Computed values

With r2SCAN, we obtain for double perovskite Ca2ScSbO6 (300 K) a 50% thermal conductivity accumulation frequency at 100 nm grain size of 95 cm-1 and a 90% thermal conductivity accumulation frequency at 100 nm grain size of 267 cm-1.

With r2SCAN, we obtain for Cu2HfTeSeS in C2/m (300 K) a 50% thermal conductivity accumulation frequency at 100 nm grain size of 39 cm-1 and a 90% thermal conductivity accumulation frequency at 100 nm grain size of 91 cm-1.